Simulation summary

When a Ga dangling bond (backed by two As and one O) near the interface of Al2O3 on cation-terminated In0.5Ga0.5As(001) (0.5 Å into the In0.5Ga0.5As from interface 1, the upper cation-terminated (001) face of In0.5Ga0.5As against Al2O3, total charge +1, reaction: Ga-H + H in a bond of the channel → bare Ga + H2) is calculated with HISS (remark: one path at one site in one model; the bonds that change differ from those named; the products have a lower arrangement; not checked against measurements), the energy of the final state relative to the neutral dangling bond alone, H2 in the gas and a hole at the valence edge of In0.5Ga0.5As is -0.98 eV.